Holes in Sr2(CN2)F2 (P-3m1) was studied in HSE06 with spin–orbit coupling (remark: The holes are so heavy that they may hop rather than move in bands, which the calculation assumes), where its S at carrier concentration 1e+18 cm⁻³ and T = 300 K equals 858 μV K⁻¹, its S at carrier concentration 1e+19 cm⁻³ and T = 300 K equals 660 μV K⁻¹, its S at carrier concentration 1e+20 cm⁻³ and T = 300 K equals 462 μV K⁻¹ and its S at carrier concentration 1e+21 cm⁻³ and T = 300 K equals 266 μV K⁻¹. Holes in AgHg₂InS₄ (Cm) was studied in HSE06 with spin–orbit coupling, where its S at carrier concentration 1e+18 cm⁻³ and T = 300 K equals 492 μV K⁻¹, its S at carrier concentration 1e+19 cm⁻³ and T = 300 K equals 298 μV K⁻¹, its S at carrier concentration 1e+20 cm⁻³ and T = 300 K equals 134 μV K⁻¹ and its S at carrier concentration 1e+21 cm⁻³ and T = 300 K equals 49 μV K⁻¹. Electron transport in BiAlAsO₆ (P-31c) was studied in r²SCAN with spin–orbit coupling (remark: The undoped crystal's own electrons and holes change the coefficient by 10 μV/K or more up to 10²¹ per cm³ at 300 K, up to 10²¹ at 600 K and up to 10²¹ at 900 K, and the second set's often at heavier doping and lower temperature too. Those values, of which some even have their sign reversed, hang on the overlap, and on giving electrons and holes the same relaxation time. r2SCAN can close a real gap. HSE06 gives these bands no gap), where its S at carrier concentration 1e+18 cm⁻³ and T = 300 K equals 3 μV K⁻¹, its S at carrier concentration 1e+19 cm⁻³ and T = 300 K equals 2 μV K⁻¹, its S at carrier concentration 1e+20 cm⁻³ and T = 300 K equals -1 μV K⁻¹ and its S at carrier concentration 1e+21 cm⁻³ and T = 300 K equals -25 μV K⁻¹. Electron transport in BaAg₂TiSe₃S (P1) was studied in HSE06 with spin–orbit coupling, where its S at carrier concentration 1e+18 cm⁻³ and T = 300 K equals -595 μV K⁻¹, its S at carrier concentration 1e+19 cm⁻³ and T = 300 K equals -397 μV K⁻¹, its S at carrier concentration 1e+20 cm⁻³ and T = 300 K equals -207 μV K⁻¹ and its S at carrier concentration 1e+21 cm⁻³ and T = 300 K equals -79 μV K⁻¹. Within r²SCAN with spin–orbit coupling, holes in Ba₃As₂P (P-62m) (remark: The undoped crystal's own electrons and holes change the coefficient by 10 μV/K or more up to 10¹⁸ per cm³ at 600 K and up to 10²⁰ at 900 K, and the second set's often at heavier doping and lower temperature too. Those values, of which some even have their sign reversed, hang on the gap, and on giving electrons and holes the same relaxation time. r2SCAN usually makes a gap too narrow. HSE06 gives these bands a gap of 0.91 eV) is found to have a S at carrier concentration 1e+18 cm⁻³ and T = 300 K of 500 μV K⁻¹, a S at carrier concentration 1e+19 cm⁻³ and T = 300 K of 307 μV K⁻¹, a S at carrier concentration 1e+20 cm⁻³ and T = 300 K of 152 μV K⁻¹ and a S at carrier concentration 1e+21 cm⁻³ and T = 300 K of 98 μV K⁻¹. Within HSE06 with spin–orbit coupling, electron transport in BiAl₂S₄ (P4/nnc) is found to have a S at carrier concentration 1e+18 cm⁻³ and T = 300 K of -633 μV K⁻¹, a S at carrier concentration 1e+19 cm⁻³ and T = 300 K of -434 μV K⁻¹, a S at carrier concentration 1e+20 cm⁻³ and T = 300 K of -235 μV K⁻¹ and a S at carrier concentration 1e+21 cm⁻³ and T = 300 K of -45 μV K⁻¹. Holes in double perovskite BYNO was studied in HSE06 with spin–orbit coupling, where its S at carrier concentration 1e+18 cm⁻³ and T = 300 K equals 742 μV K⁻¹, its S at carrier concentration 1e+19 cm⁻³ and T = 300 K equals 544 μV K⁻¹, its S at carrier concentration 1e+20 cm⁻³ and T = 300 K equals 347 μV K⁻¹ and its S at carrier concentration 1e+21 cm⁻³ and T = 300 K equals 161 μV K⁻¹. Electrons in DyBi2O4I (P4/mmm) was studied in r²SCAN with spin–orbit coupling, where its S at carrier concentration 1e+18 cm⁻³ and T = 300 K equals -330 μV K⁻¹, its S at carrier concentration 1e+19 cm⁻³ and T = 300 K equals -149 μV K⁻¹ and its S at carrier concentration 1e+20 cm⁻³ and T = 300 K equals -41 μV K⁻¹. Electron transport in Y₃Cu₃Sb₄ (I-43d) was studied in r²SCAN with spin–orbit coupling (remark: The undoped crystal's own electrons and holes change the coefficient by 10 μV/K or more up to 10¹⁹ per cm³ at 600 K and up to 10¹⁹ at 900 K, and the second set's often at heavier doping and lower temperature too. Those values hang on the gap, and on giving electrons and holes the same relaxation time. r2SCAN usually makes a gap too narrow. HSE06 gives these bands a gap of 0.51 eV), where its S at carrier concentration 1e+18 cm⁻³ and T = 300 K equals -385 μV K⁻¹, its S at carrier concentration 1e+19 cm⁻³ and T = 300 K equals -198 μV K⁻¹, its S at carrier concentration 1e+20 cm⁻³ and T = 300 K equals -64 μV K⁻¹ and its S at carrier concentration 1e+21 cm⁻³ and T = 300 K equals -31 μV K⁻¹. Electron transport in ZnAl₂SeS₃ (P1) was studied in HSE06 with spin–orbit coupling, where its S at carrier concentration 1e+18 cm⁻³ and T = 300 K equals -373 μV K⁻¹, its S at carrier concentration 1e+19 cm⁻³ and T = 300 K equals -190 μV K⁻¹, its S at carrier concentration 1e+20 cm⁻³ and T = 300 K equals -93 μV K⁻¹ and its S at carrier concentration 1e+21 cm⁻³ and T = 300 K equals -33 μV K⁻¹. Holes in ZrSnO4 (I41/a) was studied in HSE06 with spin–orbit coupling, where its S at carrier concentration 1e+18 cm⁻³ and T = 300 K equals 701 μV K⁻¹, its S at carrier concentration 1e+19 cm⁻³ and T = 300 K equals 504 μV K⁻¹, its S at carrier concentration 1e+20 cm⁻³ and T = 300 K equals 313 μV K⁻¹ and its S at carrier concentration 1e+21 cm⁻³ and T = 300 K equals 160 μV K⁻¹. Holes in Ga3AlP4 (P-43m) was studied in r²SCAN with spin–orbit coupling, where its S at carrier concentration 1e+18 cm⁻³ and T = 300 K equals 538 μV K⁻¹, its S at carrier concentration 1e+19 cm⁻³ and T = 300 K equals 343 μV K⁻¹, its S at carrier concentration 1e+20 cm⁻³ and T = 300 K equals 168 μV K⁻¹ and its S at carrier concentration 1e+21 cm⁻³ and T = 300 K equals 48 μV K⁻¹.